{"formula": "InGeTe3", "sg": "R-3, rhombohedral", "xc": "derived from a calculation of effective masses (r2SCAN on HSE06+D3's structure, without spin-orbit coupling)", "contrast between the electrons' and the holes' directions in r2SCAN": 2.1}
{"formula": "CuSi2P3", "sg": "Cc, monoclinic", "xc": "derived from a calculation of effective masses (r2SCAN on HSE06+D3's structure, without spin-orbit coupling)", "contrast between the electrons' and the holes' directions in r2SCAN": 14.3}
{"formula": "InGaTe2", "sg": "R3m, rhombohedral", "xc": "derived from a calculation of effective masses (r2SCAN on HSE06+D3's structure, without spin-orbit coupling)", "contrast between the electrons' and the holes' directions in r2SCAN": 9.4}